Within PBEsol, V$_{3}$Ba$_{2}$O$_{9}$ [P2$_{1}$, monoclinic] (+2.25% [001] uniaxial strain) is found to have a magnetic moment of 0.07 μB/atom.
Within HISS, AgEu$_{4}$As [Cmmm, orthorhombic] is found to have a magnetic moment of 4.98 μB/atom.
MnCaCs$_{2}$Br$_{6}$ [P-3m1, trigonal] was studied in LDA, where its magnetic moment equals 0.50 μB/atom.
HfCo$_{2}$Sc [Fm-3m, cubic] was studied in r2SCAN+SOC, where its magnetic moment equals 0.29 μB/atom.
Within LDA, Co$_{4}$Ni [I4/m, tetragonal] is found to have a magnetic moment of 1.39 μB/atom.
Within PBEsol, ordered CoAlSi$_{0.5}$Ge$_{0.5}$ [Imma, orthorhombic] is found to have a magnetic moment of 0.12 μB/atom.
Within WC, FeLaF$_{6}$ [Fm-3m, cubic] (+1.6% equibiaxial strain in (110)) is found to have a magnetic moment of 0.62 μB/atom.
Within rVV10, AuO$_{2}$F$_{6}$ [P-1, triclinic] (P = 3 GPa) is found to have a magnetic moment of 0.11 μB/atom.